Computed values

1. bixbyite In2O3 (space group Ia-3), Co on In's site, S6-symmetric In site, charge +1, 1 unpaired electron: HSE06 on-site IFC of Co (softest axis) 20.1 eV/Å², middle eigenvalue of the on-site force-constant matrix of Co 26.9 eV/Å², on-site spring constant k_max of cobalt in the direction of greatest stiffness 26.9 eV/Å²